{"formula": "Zn-doped antipolar orthorhombic Pbca ZrO₂ with 3.12% Zn on the cation sites and 1.56% charge-compensating O vacancies on the O sites", "case": "coherent with the (001) plane of the polar phase at -2% biaxial strain, in its own most stable orientation, one SQS supercell (Zr₃₁ZnO₆₃)", "xc": "r2SCAN+rVV10", "effective coordination number of Zn": 5.7, "mean Zn bond length [Å]": 2.142, "effective coordination number of Zr": 6.7, "mean Zr bond length [Å]": 2.145, "effective coordination number of O": 3.4, "mean O bond length [Å]": 2.143}
{"formula": "zinc blende ZnO doped with Ge on 2.08% of cation sites, charge-compensated by cation vacancies on 2.08% of cation sites", "case": "stress-free, Zn₄₆GeO₄₈ SQS supercell, one configuration", "xc": "r2SCAN+rVV10", "effective coordination number of Zn": 4.0, "mean Zn bond length [Å]": 1.963, "effective coordination number of Ge": 4.0, "mean Ge bond length [Å]": 1.774, "effective coordination number of O": 3.9, "mean O bond length [Å]": 1.956}